Crystal, Symmetry, Theory, Remark, Electron effective mass in the heaviest direction [m_0], Effective hole mass mh* along the direction of largest mass [m_0]
dolomite-type barium titanium borate, "R-3, #148", r2SCAN+rVV10, or more, 50, 50
trigonal yttrium oxide fluoride, -, r2SCAN+rVV10, or more, 50, 50